DFT results

Pt₂NbTi (P4/mmm) by DFT (r2SCAN) -> permittivity at 633 nm (ε1) -9.6, permittivity at 633 nm (ε2) 28
CrScSr₃O₆ (R3̄c) by r2SCAN+U shifted to the HSE06 gap -> refractive index at long wavelengths 1.95, electronic permittivity 3.80, refractive index at 589 nm 1.99, birefringence at long wavelengths 0.108, birefringence at 589 nm 0.123, Abbe number 37
Tl2Pb3CeSe6 (C2/m) by r2SCAN+rVV10 -> energy of formation -0.91 eV per atom
Co₃TeO₈ (P6₃mc) by hybrid DFT (HSE06) -> computed band gap 1.58 eV
CrCa₂F₈ (P1̄) by r2SCAN+U -> other spins edge below the valence band top 0.76 eV, other spins edge above the conduction band bottom 1.49 eV
MgCu2Au (Pmmn) by DFT (r2SCAN) -> reflectance (450 nm) 61 %, reflectance (550 nm) 76 %, reflectance (633 nm) 80 %, reflectance (650 nm) 80 %
Sc2HfRh3Si3 (Amm2) by DFT (r2SCAN) -> elastic constant (C44) 95.8 GPa, elastic constant (C55) 105 GPa, elastic constant (C66) 109 GPa
HfRb₂Si₃O₉ (P6₃/m) by DFT (r2SCAN) -> electron mass (in the ab plane) 0.48 m_e, electron mass (along c) 0.43 m_e